Calculated properties

crystal & space group & case & method & remark & result \\
\hline
Ca$_{6}$Sb$_{2}$AsP & P2$_{1}$/c & Fe$_{Ca}$, site 4e at 0.37 0.05 0.25 & r²SCAN+rVV10 with HSE06 band edges & - & trap level E$_{t}$ − E$_{v}$ (1+/2+) 0.06 eV; trap depth E$_{c}$ − E$_{t}$ (1+/2+) 1.63 eV; trap level E$_{t}$ − E$_{v}$ (0/1+) 0.72 eV; trap depth E$_{c}$ − E$_{t}$ (0/1+) 0.97 eV; trap level E$_{t}$ − E$_{v}$ (1-/0) 1.48 eV; trap depth E$_{c}$ − E$_{t}$ (1-/0) 0.21 eV \\
corundum-type Ta$_{2}$Mg$_{4}$O$_{9}$ & - & neutral V$_{Mg}$, site 4d at 1/3 2/3 0.31, Mg-rich & r2SCAN meta-GGA & - & formation energy 9.2 eV \\
GaZnAgS$_{3}$ & Cm & Sr$_{Ag}$, in the growth that favours it most & r²SCAN with HSE06 band edges & - & defect formation energy with E$_{F}$ halfway between the VBM and CBM 1.73 eV \\
HfMnSb2 & P-3m1 & (10-10) surface, ending in Sb over HfMn & r2SCAN meta-GGA & - & isotropic surface stress f (tensile positive) 0.8 N/m \\
La6N3SeS2 & C2/m & (11-2) surface, ending in 3 La over N3SeS2 & r2SCAN meta-GGA & - & γ$_{surf}$ 0.6 J/m2 \\
4H-SiC & P63mc & H on C's site, site 2a at 0 0 0.19, in the growth that favours it most & r²SCAN with HSE06 band edges & further charges may be stable & defect formation energy with E$_{F}$ halfway between the VBM and CBM 4.58 eV \\
(100)-oriented Ta$_{12}$Li$_{3}$O$_{31}$ surface & Pm & O-terminated, with 2 Ta beneath & r2SCAN meta-GGA & - & work function 6.5 eV \\
V6MoMn & P4/mmm & (100) surface, ending in V3Mn over V3Mo & r2SCAN meta-GGA & - & work function 4.6 eV \\